Simulation summary

indium gallium aluminum nitride (In4GaAlN6) (space group Cm, no. 8) was studied in PBEsol+D3(BJ) (remark: doubtful: it includes the strain energy of another functional's geometry), where its ΔE_mix vs. P31m Ga5AlN6 and P31m In5AlN6 equals -3.765 meV per atom.